DFT results

Within r²SCAN+rVV10, AlEt3 adsorbed on α-cristobalite SiO2(101) with 2.4 OSiMe3 and 2.4 OH per nm² (molecular adsorption, coverage 0.61 nm⁻²) (remark: distant slab atoms move, so it may depend on the cell's size; one of several forms of this termination) is found to have a deformation energy of the surface of 0.67 eV, a deformation energy of the adsorbate of 0.29 eV, an interaction energy of the deformed adsorbate and surface of -2.02 eV and a nonlocal dispersion term of the adsorption energy of -0.76 eV.